Bi2Te2S (No. 2), neutral Te antisite on the Bi site (TeBi) (6-fold site), 30-atom supercell by GGA-PBEsol -> average nearest-neighbor outward relaxation at the defect site -0.067 Å, maximum change in position of a host atom 0.152 Å